Computed values

Sn2SeS3 (Pm), electrons / HSE06 with spin–orbit coupling / highest power factor over relaxation time (300 K): 16 ×10¹⁰ W/(m K² s) / highest power factor over relaxation time (600 K): 44 ×10¹⁰ W/(m K² s) / highest power factor over relaxation time (900 K): 73 ×10¹⁰ W/(m K² s)